First-principles data

* non-crystalline In0.7Mg0.2Sn0.1O1.45: r2SCAN+rVV10 (remark: a learned potential made the glass) electronic dielectric constant 4.18, static dielectric constant 14.9
* non-crystalline Sn0.76Mg0.19Ga0.05O1.785: r2SCAN+rVV10 (remark: a learned potential made the glass) electronic dielectric constant 4.05, static dielectric constant 14.1
* non-crystalline Si0.82B0.18O1.91: r2SCAN+rVV10 (remark: a learned potential made the glass; the cells have voids) electronic dielectric constant 2.15, static dielectric constant 3.75
* non-crystalline Ge0.3In0.29Sn0.29Zn0.12O1.735: r2SCAN+rVV10 (remark: a learned potential made the glass) electronic dielectric constant 3.95, static dielectric constant 12.9
* amorphous Y2O3: r2SCAN+rVV10 (remark: a learned potential made the glass) electronic dielectric constant 3.89, static dielectric constant 17.5
* non-crystalline Si0.45Y0.35B0.2OxNy (N/(N+O) = 0.2): r2SCAN+rVV10 (remark: a learned potential made the glass) electronic dielectric constant 3.13, static dielectric constant 9.82
* amorphous La53Al41Zr6 oxide: r2SCAN+rVV10 (remark: a learned potential made the glass) electronic dielectric constant 3.72, static dielectric constant 21.9
* non-crystalline Hf0.75Mg0.25O1.75: r2SCAN+rVV10 (remark: a learned potential made the glass) electronic dielectric constant 4.08, static dielectric constant 18.7
* hafnium aluminum lanthanum zirconium oxide glass (Al/(Hf+Al+La+Zr) = 0.26, La/(Hf+Al+La+Zr) = 0.15, Zr/(Hf+Al+La+Zr) = 0.13): r2SCAN+rVV10 (remark: a learned potential made the glass) electronic dielectric constant 4.02, static dielectric constant 18.1
* non-crystalline In0.62Ge0.18Sn0.13Zn0.07O1.62: r2SCAN+rVV10 (remark: a learned potential made the glass) electronic dielectric constant 4.20, static dielectric constant 14.6
* non-crystalline Zr0.9Ti0.1O2: r2SCAN+rVV10 (remark: a learned potential made the glass) electronic dielectric constant 4.88, static dielectric constant 25.0
* amorphous Zn58In23Sn19 oxide: r2SCAN+rVV10 (remark: a learned potential made the glass) electronic dielectric constant 4.42, static dielectric constant 15.9